{"compound": "ordered Sc4.5Al1.5N", "space_group": "P-3m1", "method": "DFT (r2SCAN)", "remark": "the magnetic order is undecided", "highest magnetic moment on any atom [μB]": 0.11, "μ0M [T]": 0.08, "absolute value of the spin polarization at EF [%]": 37, "energy advantage of parallel spin alignment over the best alternative arrangement [meV per magnetic atom]": 4}